Simulation summary

thermal ALD of MoSi2 on Mo/Si-terminated tetragonal MoSi2(110) from Mo(N(CH3)2)4, then SiH3N(CH3)2, doses: 10 Pa for 2 s then 100 Pa for 10 s, with 5 s purges / a mean-field microkinetic model on r2SCAN+rVV10//rev-vdW-DF2 (worse than guessing on published processes) (remark: this model missed its lab check; growth from the precursor alone may be false; the model has no sink for the precursor's carbon, so any that stays limits growth; saturation is unsure, as dense layers rebuild the surface; no growth of MoSi2, with solid Si3N4 favoured; that may be false, as this functional puts deposition too far uphill) / net Mo growth per cycle (100 °C): 0.00 atoms/nm² / net Si growth per cycle (100 °C): 0.00 atoms/nm²
reaction 4 TiCpCl3(g) + 2 SiH4(g) → TiSi2(s) + 3 TiCl4(g) + 26/3 C2H2(g) + 8/3 CH4(g) / RPBE//rev-vdW-DF2 (remark: this method missed its lab check, putting depositions too far uphill) / electronic reaction energy: 15.37 eV / reaction free energy with each gas at 1 bar (200 °C): 8.52 eV / reaction free energy with each gas at 1 bar (300 °C): 7.17 eV / reaction free energy with each gas at 1 bar (400 °C): 5.83 eV
ZrO2 on SiO2 (both amorphous), O atom (bonded to 3 Zr at 2.06 to 2.13 Å; 2.6 Å from the defect's centre; 2.1 Å into the amorphous ZrO2 from the interface) at interstitial H (charge -1; 0.4 Å into the amorphous SiO2 from the interface) in a stack / r2SCAN ΔSCF on HSE06 geometries (remark: atoms' shifts narrowly missed their lab check; one small model of the interface; includes a wider rearrangement of the stack) / core-level O 1s binding-energy shift (relative to the same atom without the defect): -0.08 eV
PtAl2 (Fm-3m), V migration by the vacancy mechanism, on Al's site, paired with a vacancy of Al, rich limits set by the pure elements or spontaneous vacancies, ignoring other compounds / RPBE on r2SCAN geometries (remark: the same calculation in r2SCAN missed its lab check; diffusion in real samples may be far faster) / activation energy of diffusion with equilibrium vacancies (Pt-rich): 1.73 eV / activation energy of diffusion with equilibrium vacancies (Al-rich): 3.05 eV